Simulation summary

Task: estimate the DFT (r2SCAN) result for a Zn atom (bonded to 4 O; 3.89 Å from the defect) at interstitial H (charge -1; as a hydroxyl; nearest metals Ga at 2.5 Å, Ga at 2.6 Å, Zn at 2.6 Å, Ga at 2.8 Å and Zn at 2.9 Å) in a-InGaZnO$_4$ (cooling rate 270 K/ps) (remark: not checked against measurements; a learned potential made the glass; it may ionize in a larger cell; metals trap two of the electrons, and in HSE06 such forms are almost never as stable as charge +1; without the cell's charged background, about 0.2 eV higher per unit of positive charge; with the core hole its sign may differ).
Answer: initial-state Zn 1s binding energy relative to the average for zinc in the defect-free film 0.38 eV and Zn 1s BE shift (initial state only, same atom, defective minus pristine) 0.38 eV